Computed values

## monoclinic HfO2 in P2_1/c, interstitial Co atom (Co_i), overall spin moment 1 μB when the defect charge is -2, 0 μB when it is -3
DD-r2SCAN results
remark: one charge is never the lowest (negative U); may be a broken-symmetry spin state; such values missed their lab check
Franck-Condon photoionization energy for electron release from charge -3: 1.45 eV